{"compound": "InGaZnO4 (R3m) with P on 11.1% of the In sites (1.4×10²¹ cm⁻³)", "system": "crystal with Ga and Zn in separate layers, periodic array of neutral dopants, at the undoped r2SCAN lattice, site symmetry m, no spin-orbit coupling", "method": "TASK on r2SCAN geometries", "remark": "not checked against measurements; another form is close in energy, and other methods may prefer it", "theoretical band center of the P s-derived in-gap state above the valence band edge [eV]": 1.27, "theoretical onset of the P s impurity band in the band gap, measured from the valence band top [eV]": 1.11, "theoretical upper band edge of the P s-derived gap state, measured from the VBM [eV]": 1.32, "occupation of the in-gap P s state [%]": 100, "P s gap level, fraction on P [%]": 35}